Within r²SCAN, the (100) surface of LaPdGaAl2 (space group Imm2) (8.6 Å film) is found to have an avg. NN distance rNN of 2.650 Å, a film thickness (nucleus to nucleus) of 6.699 Å and a smallest interatomic separation of 2.445 Å.

The (100) surface of FeNi6Pt2 (space group C2/m) (7.7 Å thick layer) was studied in r²SCAN, where its avg. NN distance rNN equals 2.451 Å, its film thickness (nucleus to nucleus) equals 6.517 Å and its smallest interatomic separation equals 2.367 Å.

Within HSE06, the (11-20) surface of CdTe4Zn3 (space group R3m) (10.9 Å thick layer) is found to have an avg. NN distance rNN of 2.647 Å, a film thickness (nucleus to nucleus) of 9.692 Å and a smallest interatomic separation of 2.590 Å.

The (001) surface of CdGe2O6Sn (space group C2/c) (5.3 Å thick layer) was studied in PBEsol, where its avg. NN distance rNN equals 1.830 Å, its film thickness (nucleus to nucleus) equals 4.142 Å and its smallest interatomic separation equals 1.711 Å.